ZnLi4N2 in R-3m, neutral V_N defect, supercell size: 28 atoms
functional: DD-PBE0
remark: doubtful
cell spin magnetic moment: 0.250 μB
maximum atom-resolved spin moment: 0.010 μB

Ga2In5P5As2 in Cm, neutral V_As defect (next to 3 Ga and 1 In), supercell size: 42 atoms
functional: r2SCAN meta-GGA
remark: doubtful
cell spin magnetic moment: 0.333 μB
maximum atom-resolved spin moment: 0.045 μB

MgF2 in Pbcn, Ag_Mg defect, 1-in-8 replacement
functional: AM05
cell spin magnetic moment: 0.999 μB
maximum atom-resolved spin moment: 0.589 μB

PbMg2F6 in P-31m, neutral V_F defect, supercell size: 27 atoms
functional: r2SCAN meta-GGA
cell spin magnetic moment: 1 μB
maximum atom-resolved spin moment: 0.258 μB

B-Ta2O5, Ir_Ta defect, 1-in-8 replacement
functional: r2SCAN+D3(BJ)-ATM
cell spin magnetic moment: 2 μB

GeS2O8 in C2/m, neutral Li interstitial, 33-atom cell
functional: DFT-LDA
cell spin magnetic moment: 0.993 μB
maximum atom-resolved spin moment: 0.347 μB

tetragonal InAgSe2, Nb_In defect, 1-in-8 replacement
functional: MS0
cell spin magnetic moment: 1.926 μB
maximum atom-resolved spin moment: 1.302 μB

AlRuCrHf in F-43m, Ti_Cr defect, 1-in-8 replacement
functional: DFT-LDA
remark: doubtful: the moment doesn't fit the electron count, so bands are partly filled on this k-mesh
cell spin magnetic moment: 19.75 μB
maximum atom-resolved spin moment: 2.637 μB

H4FeNBr3 in P63, S_N defect, 1-in-4 replacement
functional: SOGGA
cell spin magnetic moment: 15 μB
maximum atom-resolved spin moment: 3.440 μB

cubic MgO2, Ir_Mg defect, 1-in-8 replacement
functional: vdW-DF-cx
cell spin magnetic moment: 1 μB
maximum atom-resolved spin moment: 0.093 μB

Ta4SrO11 in P6322, Mo_Ta defect (site 2 of 2), 1-in-8 replacement
functional: MS0
cell spin magnetic moment: 1 μB
maximum atom-resolved spin moment: 0.847 μB

monazite-type LaAsO4 in P21/c, Si_As defect, 1-in-4 replacement
functional: r2SCAN meta-GGA
cell spin magnetic moment: 1 μB
maximum atom-resolved spin moment: 0.454 μB